Calculated properties

We ran RPBE//rev-vdW-DF2 on the reaction Ru(dmbd)(CO)3* → Ru(dmbd)(CO)2* + CO* on Ru(0001) precovered with 7.5 NH per nm² (1.59 nm² cell, dmbd: 2,3-dimethylbutadiene) (remark: the top lies below the separated reactants or products) and found that its energy of the transition state relative to the gas-phase reactant is 0.24 eV and its energy of the transition state less that on the clean surface, both relative to the gas is 1.19 eV.
We ran optB88-vdW//rev-vdW-DF2 on the loss of one H atom from adsorbed CH₃OH to the Mo(110) surface, leaving CH₃O* and H*, at a CH₂CHCH₂ precoverage of 2.7 per nm² (supercell area of 1.12 nm²) (remark: the same calculation in rev-vdW-DF2 missed its lab check on clean surfaces' barriers; any barrier to entering the layer is left out) and found that its energy of the transition state relative to the gas-phase reactant is -0.40 eV.